Formula; Symmetry; Theory; Remark; net magnetic moment μ [μ_B/atom]
YTeCl; Pmmn; r²SCAN+D4; -; 0.00
KCaI2Br; Cmcm; r²SCAN+rVV10; -; 0.00
AcNiSi3; I4mm; r²SCAN; -; 0.00
CaSnN2; R-3m; r²SCAN; -; 0.00
BaTl2Bi2Se2; R-3m; r²SCAN+rVV10; -; 0.00
KSnGeH; P3m1; r²SCAN; -; 0.00
MgRh2Ge; Fm-3m; r²SCAN; -; 0.00
Ti3Co3BeB2; P-62m; r²SCAN; the magnetic order is undecided; 0.06
lizardite-1T (Mg3Si2O5(OH)4); -; r²SCAN+rVV10; -; 0.00
TiCH; F-43m; r²SCAN; -; 0.00
CsIn3Bi; P4/nmm; r²SCAN+rVV10; -; 0.00
Cd5Zr2S4Cl10; P-3m1; HSE06+D3; -; 0.00
BaNbN2; P4/nmm; r²SCAN+rVV10; -; 0.00
Mg2Al2Se5; P-3m1; r²SCAN+rVV10; -; 0.00
ordered KTe0.5Se1.5; Pnma; r²SCAN+rVV10; -; 0.00
layered perovskite Sr2VO4; -; r²SCAN+U; -; 0.00
LuSbO3; P4/nmm; r²SCAN+rVV10; -; 0.00
RbPtAs; P213; r²SCAN; -; 0.00
NH4GaF4; I4/mcm; HSE06+D3; -; 0.00
Bi2Ni9S8; P4/mmm; r²SCAN+rVV10; the magnetic order is undecided; 0.00
Rb3SeS2; P-62m; r²SCAN+rVV10; -; 0.00
CsNbMoO6; Cc; r²SCAN; -; 0.00
ZnAl3HfN5; R3m; r²SCAN+rVV10; -; 0.00
K2NaBF6; Fm-3m; HSE06; -; 0.00